Calculated properties

low-density a-InGaZnO4 (ρ = 5.53 g/cm³), Zn atom (bonded to 4 O; 3.21 Å from the defect) at an O vacancy holding two H (charge +2; as one H on metal and a hydroxyl; the missing O was bonded to 1 In, 1 Ga and 1 Zn; nearest metals Zn at 1.9 Å, In at 2.1 Å, Ga at 2.7 Å, Zn at 3.4 Å and Zn at 3.4 Å) by r2SCAN (remark: not checked against measurements; a learned potential made the glass; without the cell's charged background, about 0.2 eV higher per unit of positive charge; with the core hole its sign may differ) -> initial-state Zn 1s binding-energy shift (relative to its element's mean in the defect-free film) 0.26 eV, initial-state Zn 1s binding-energy shift (relative to the same atom without the defect) 0.13 eV